Calculated properties

Calculations on La$_{2}$SiO$_{5}$(100) deposited on AgCuS(001) with r2SCAN+rVV10 with HSE06 band edges yield a valence band offset of La$_{2}$SiO$_{5}$ with respect to AgCuS of -2.45 eV and a conduction band offset of La$_{2}$SiO$_{5}$ with respect to AgCuS of 2.66 eV.